DFT results

| Formula | Symmetry | Theory | Polycrystalline transverse sound velocity [km s⁻¹] | θD^el [K] |
|---|---|---|---|---|
| Sr3CaHg2Sn2 | P-4m2 | BLYP | 1.971 | 201.0 |
| MgZnGa3AlO8 | R3m | SevenNet-l3i5+D3(BJ) (machine-learned potential) | 3.836 | 586.5 |
| Mn6AlGaC2 | Fm-3m | MACE-MPA-0 (machine-learned potential) | 3.821 | 560.9 |